With PBEsol, we obtain for Rh_Ir in B2 IrAl [No. 221] (1 in 16) a near-Fermi-level density of states (DOS, window half-width ≈ 0.4 eV) of 0.348 states/eV per atom.